| compound | space group | method | remark | ΔE_f [eV atom⁻¹] |
|---|---|---|---|---|
| W6AlSiC4 | P-6m2 | PW91 | doubtful: it includes the strain energy of another functional's geometry | 0.1 |